DFT results

Within SevenNet-0 (machine-learned potential), Co2Fe (C2/c) (-1.2% uniaxial strain along [010]) is found to have an energy relative to the unstrained cell of 0.586 meV/atom and a uniaxial stress, positive in tension of -1.421 GPa. ordered NdP₀.₅Sb₀.₅ (P4/mmm) (using the La₂PSb cell parameters) was studied in PBEsol, where its magnetic moment equals 1.52 μB per atom.